Simulation summary

inward H diffusion at Pt(111), weakest-bound H adatom, 10.6/nm² coverage (5 per cell), rest still adsorbed on the surface, transfer from the most stable surface site to the most stable site at most 2.15 Å deep, no tunneling correction; rev-vdW-DF2 + harmonic transition-state theory (remark: not checked against measurements); log10 of the rate constant in s⁻¹ (200 °C) 4.1; log10 of the rate constant in s⁻¹ (300 °C) 5.7; log10 of the rate constant in s⁻¹ (400 °C) 6.8